gaseous BH(OH), name: hydrido(hydroxo)boron; ωB97M-V//ωB97X-D3(BJ) (remark: not checked against measurements); vertical IE 8.28 eV; adiabatic ionization energy (AIE) 6.82 eV; electron affinity E(optimized neutral) − E(optimized anion) 0.13 eV; vertical photodetachment energy of the anion 0.41 eV
gaseous HfCl3(NMe2), name: trichloro(dimethylamido)hafnium; B2GP-PLYP-D3(BJ)//ωB97X-D3(BJ) (remark: not checked against measurements); vertical IE 9.17 eV; adiabatic ionization energy (AIE) 8.58 eV; electron affinity E(optimized neutral) − E(optimized anion) 0.50 eV; vertical photodetachment energy of the anion 1.54 eV